Calculated properties

At the RPBE on rescaled r2SCAN geometries level, the Ru-H pair (Ru on Al's site and interstitial H) in cubic Al in Fm3̄m, no. 225 (3.33 Å pair in a 108-site cell, 2 host atoms common to both first shells, H–Al coordination number 4) (remark: not checked against measurements; takes r2SCAN's k-mesh correction, which is too large for this functional) shows a binding energy (positive if they attract) of 0.055 eV.